Simulation summary

rev-vdW-DF2 gives SiBr3CH3 adsorbed on Si-terminated HfSi(210) (axes b < c < a) a shortest bond from adsorbate Br to surface Hf of 2.87 Å, a C-H bond length within the adsorbate of 1.10 Å, a C-Si bond length within the adsorbate of 1.85 Å and a longest Si-Br bond length within the adsorbate of 2.30 Å.